DFT results

amorphous HfO2 between TaN(001) electrodes with 4.8 more O per nm², Al on Ta's site (in the electrode's outer plane; nearest its centre are Al at 0.0 Å, O at 1.8 Å and N at 1.9 Å) in a stack by PBEsol on r²SCAN geometries (remark: atoms' shifts narrowly missed their lab check; one small model of the interface; the stack has a lower, rebuilt form) → initial-state Ta 4f binding-energy shift caused by the defect (one atom 3.5 Å from the defect's centre, the lower in value of 2 sorts there) -0.02 eV, initial-state Ta 4f binding-energy shift caused by the defect (one atom 3.5 Å from the defect's centre, the higher in value of 2 sorts there) 0.05 eV, initial-state N 1s binding-energy shift caused by the defect (one atom 3.5 Å from the defect's centre) -0.03 eV